{"compound": "zircon-type hafnium orthosilicate", "system": "Mn_Hf, charge 0, spin 3/2, about C2v symmetry, nucleus: Si with 4 O at 1.60 to 1.64 Å, 2.66 Å from the atom with the most spin", "method": "r2SCAN on HSE06 geometries", "spin density integrated over the atom's Voronoi cell [electrons]": 0.004}
{"compound": "diamond-cubic Ge", "space_group": "Fd-3m", "system": "N on Ge's site next to Si on Ge's site, at the measured lattice, charge 0, spin 1/2, about Cs symmetry, nucleus: Ge with 4 Ge at 2.45 Å, 4.0 Å from the atom with the most spin, mean of 2 alike", "method": "PBEsol on HSE06 geometries", "spin density integrated over the atom's Voronoi cell [electrons]": 0.032}
{"compound": "alpha-Al2O3", "space_group": "R-3c", "system": "Mg on Al's site next to interstitial Cu, charge -1, spin 1/2, about C3 symmetry, nucleus: O with 3 Al at 1.79 to 1.88 Å and 1 Cu at 2.14 Å, 2.38 Å from the atom with the most spin, mean of 3 alike", "method": "r2SCAN on HSE06 geometries", "remark": "this charge is never the stable one", "spin density integrated over the atom's Voronoi cell [electrons]": 0.106}
{"compound": "4H-carborundum", "space_group": "P6_3mc", "system": "substitutional Cl impurity at the C site neighboring a substitutional vanadium impurity at the Si site, 4H polytype, charge -1, spin 3/2, on the hexagonal site of C and the hexagonal site of Si, about Cs symmetry, nucleus: Si with 4 C at 1.85 to 1.90 Å, 2.78 Å from the atom with the most spin, mean of 2 alike", "method": "HSE06", "spin density integrated over the atom's Voronoi cell [electrons]": 0.065, "PAW-sphere s spin population of the atom [electrons]": 0.003, "net p-electron spin within the atom's projector augmented-wave sphere [electrons]": 0.007, "atomic d spin population ρd (PAW sphere) [electrons]": 0.013}
{"compound": "zinc blende indium(III) phosphide", "space_group": "F-43m", "system": "N_P-Vac_P, charge 0, spin 1/2, about C1 symmetry, nucleus: In with 3 P at 2.58 to 2.66 Å and 1 In at 3.24 Å, 4.24 Å from the atom with the most spin", "method": "DD-PBE0 on HSE06 geometries", "remark": "this charge is never the stable one", "spin density integrated over the atom's Voronoi cell [electrons]": 0.070}
{"compound": "hexagonal lanthanum(III) oxide", "system": "Si_La, charge 0, spin 1/2, about Cs symmetry, nucleus: La with 7 O at 2.39 to 2.85 Å, with the most spin, mean of 2 alike", "method": "r2SCAN on HSE06 geometries", "remark": "this charge is never the stable one; probably depends on the cell's size", "spin density integrated over the atom's Voronoi cell [electrons]": 0.128}
{"compound": "cubic yttrium(III) oxide", "system": "Ge_Y-Ge_Y, charge +1, spin 1/2, on the Y site with 6 O at a mean 2.28 Å and the Y site with 6 O at a mean 2.28 Å, about C1 symmetry, nucleus: Ge with 3 O at 1.82 to 1.89 Å, part of the defect and with the most spin", "method": "r2SCAN on HSE06 geometries", "remark": "this charge is never the stable one", "spin density integrated over the atom's Voronoi cell [electrons]": 0.483}
{"compound": "rutile stannic oxide", "space_group": "P4_2/mnm", "system": "Ir_Sn, charge +2, spin 1/2, about D2h symmetry, nucleus: Ir with 6 O at 1.87 to 1.95 Å, part of the defect and with the most spin", "method": "PBEsol on HSE06 geometries", "spin density integrated over the atom's Voronoi cell [electrons]": 0.474}
{"compound": "α-quartz SiO2", "space_group": "P3221", "system": "S on O's site next to a vacancy of O, charge +1, spin 1/2, about C1 symmetry, nucleus: Si with 3 O at 1.61 to 1.62 Å and 1 S at 2.10 Å, 3.45 Å from the atom with the most spin", "method": "DD-PBE0 on HSE06 geometries", "remark": "this charge is never the stable one", "spin density integrated over the atom's Voronoi cell [electrons]": 0.017}
{"compound": "monoclinic hafnium dioxide", "system": "Ba_Hf-W_Hf, charge -1, spin 1/2, about C1 symmetry, nucleus: W with 6 O at 1.76 to 2.11 Å, part of the defect and with the most spin", "method": "r2SCAN on HSE06 geometries", "spin density integrated over the atom's Voronoi cell [electrons]": 0.748}
{"compound": "zirconium orthosilicate", "space_group": "I4_1/amd", "system": "P_Si, charge 0, spin 1/2, about Cs symmetry, nucleus: Zr with 8 O at 2.19 to 2.33 Å, with the most spin", "method": "DD-PBE0 on HSE06 geometries", "remark": "this charge is never the stable one", "spin density integrated over the atom's Voronoi cell [electrons]": 0.723}
{"compound": "diamond cubic Si", "space_group": "Fd-3m", "system": "Bi on Si's site next to C on Si's site, charge 0, spin 1/2, about C3v symmetry, nucleus: C with 3 Si at 1.93 Å and 1 Bi at 2.60 Å, part of the defect and with the most spin", "method": "r2SCAN on HSE06 geometries", "spin density integrated over the atom's Voronoi cell [electrons]": 0.296}